Calculations on defect complex V_O + 2 H near the heterointerface of an amorphous SiO2 film on amorphous InGaZnO4 (d_int = 6.4 Å (in a-InGaZnO4, from interface #1)) with hybrid DFT (HSE06) (remark: one site in one model; one charge is only metastable; the glass itself may hold the carrier; the passivant doesn't stay bonded at the defect; includes a wider rearrangement of the stack; an unsure charge correction; its depth differs with its charge; this method missed its lab check) yield a (+4/+2) charge transition level above the VBM of amorphous InGaZnO4 of 2.84 eV.
Calculations on In substituting for Al near the a-Al2O3/a-InGaZnO4 interface (0.2 Å deep in the a-InGaZnO4 layer measured from interface 1, bonded to 5 O) with DFT (r2SCAN) (remark: one site in one model; the same calculation in HSE06 missed its lab check) yield a (+2/0) charge transition level above the VBM of amorphous InGaZnO4 of 0.28 eV.